Calculated properties

Crystal	Symmetry	Case	Theory	Formation energy from the elements [eV per atom]
Pb7S4Se3	R-3m	R-3m order with 14% unlike pairs	DFT-LDA	-0.66